Calculated properties

## atomic H adsorbed on Ru(0001) precovered with 1.9 cod per nm², 1.59 nm² cell, cod: 1,5-cyclooctadiene
RPBE//rev-vdW-DF2 results
remark: the same calculation in rev-vdW-DF2 missed its lab check on clean surfaces
formation energy referenced to gas-phase H2: -0.37 eV

## IrCp(CO) adsorbed on Ir(100)
r²SCAN+rVV10//rev-vdW-DF2 results
remark: the same calculation in rev-vdW-DF2 missed its lab check; an adsorbate's ring lies on the surface, and has nearly left its metal
ΔEf [Ir(s), CH4(g), H2O(g), H2(g) reference]: 5.28 eV

## AlH2/NiAl(100) (Al-terminated)
optB88-vdW//rev-vdW-DF2 results
remark: the same calculation in rev-vdW-DF2 missed its lab check
ΔEf vs. Al(s) and H2(g): -1.12 eV

## atomic H adsorbed on Ru/Si-terminated CsCl-type RuSi(110) precovered with 16.5 Ru per nm², 0.97 nm² cell
rev-vdW-DF2 results
remark: this method missed its lab check on clean surfaces; the program warned about an electronic state
formation energy referenced to gas-phase H2: -0.70 eV
change in E_ads with respect to the pristine surface (positive = less strongly bound): -0.47 eV

## interstitial O near the interface of SiO2 on Si0.75Ge0.25(001) strained to Si, 1.9 Å into the amorphous SiO2 from interface 1, bonded to 1 Ge + 2 Si at charge +1, bonded to 2 Si at charge -2, Fermi level at the VBM of Si0.75Ge0.25, against O2 molecules
HSE06 results
remark: one site in one model; not checked against measurements
formation energy (q = 0): -4.31 eV
formation energy (q = -1): -2.13 eV

## BH2 adsorbed on Rh(211) precovered with hexafluoroacetylacetonate at 1.7 per nm², 1.78 nm² cell, hfac: hexafluoroacetylacetonate
optB88-vdW//rev-vdW-DF2 results
remark: the same calculation in rev-vdW-DF2 missed its lab check on clean surfaces; the layer has a lower arrangement that the search missed; the search may have missed a lower arrangement of the layer
formation energy relative to BH3(g) and H2(g): -2.26 eV

## C on Si's site near the interface of SiO2 on the polar faces of 4H-SiC, 2.1 Å into the amorphous SiO2 from interface 1, the Si face, (0001), of 4H-SiC against SiO2, at a site bonded to 4 O, Fermi level at the VBM of 4H-SiC, against graphite and Si
HSE06 results
remark: one site in one model; not checked against measurements
formation energy (q = +1): 7.90 eV